{"compound": "single O₂ molecule in an interstitial position in amorphous 1:1 Ga-Zn oxide", "method": "DD-PBE0", "remark": "a learned potential made the glass; not checked against measurements; it may sooner change its charge at most sites; a lower hop is often missed; one hop doesn't show how mobile it is", "SD of the minimum one-step O₂ hopping barrier across sites bordering voids (charge state 0) [eV]": 0.54}
{"compound": "β-Si₃N₄(0001) with 6.0 NH₂/nm² and 6.0 NH/nm² after substituting Cl for 6.0 NH₂/nm²", "system": "one impact of a neutral 50 eV Ar atom, perpendicular incidence, path 0.08 Å from H lying 0.7 Å above the top and 0.49 Å from N lying 0.1 Å below the top, slab temperature 0 K", "method": "r2SCAN+rVV10 on r2SCAN geometries", "remark": "not checked against measurements; a longer run might end differently; one trajectory, not a mean", "net impact-induced energy change after slab relaxation, counting departed species at rest and taking the unimpacted slab plus free projectile as zero [eV]": 10.28}
{"compound": "HCl adsorbed on Ni-terminated δ-Ni₂Si(100) (axes b < a < c) precovered with 5.7 Cl per nm²", "system": "lateral cell area: 1.05 nm²", "method": "optB88-vdW//rev-vdW-DF2", "remark": "the same calculation in rev-vdW-DF2 missed its lab check on clean surfaces; an adsorbed state may be short-lived", "surface binding energy of the adsorbate, Eb (negative if bound) [eV]": -0.77}
{"compound": "diamond cubic Si", "system": "fluorine in an interstitial position next to a tellurium substitutional, charge 0, spin 1/2, about C3v symmetry, nucleus: F with 1 Si at 1.72 Å, part of the defect, 6.02 Å from the atom with the most spin", "method": "r2SCAN on HSE06 geometries", "remark": "the cell is far too small for this state; sensitive to the k-mesh; in a test radical the isotropic part was over 25% off the all-electron value", "isotropic part of the fluorine-19 hyperfine coupling [MHz]": 23.5, "axial component b of the fluorine-19 hyperfine interaction (A∥ = a_iso + 2b) [MHz]": 1.78}